Computed values

| Compound | Method | Remark | 200 °C forward rate constant, log10(k/s⁻¹) | 300 °C forward rate constant, log10(k/s⁻¹) | 400 °C forward rate constant, log10(k/s⁻¹) | Base-10 logarithm of the per-site reverse rate constant in s⁻¹ at 300 °C and unit coverages |
|---|---|---|---|---|---|---|
| loss of one O atom from adsorbed CCO to the Ru(101̄1) surface, leaving C2* and O* | harmonic transition-state theory on r2SCAN+rVV10//rev-vdW-DF2 | the same calculation in rev-vdW-DF2 missed its lab check on barriers | -2.9 | -0.3 | 1.5 | -2.9 |
| MoO(NH₃)Cl₃* → MoO(NH₂)Cl₃* + H* on the Mo/N-terminated β-Mo₂N(001) surface | harmonic transition-state theory on r2SCAN+rVV10//rev-vdW-DF2 | the same calculation in rev-vdW-DF2 missed its lab check on barriers | -1.9 | 0.6 | 2.4 | -1.3 |